First-principles data

When intermetallic SrW3 (No. 129) is calculated with r²SCAN, the net moment is 0.1 μB per atom.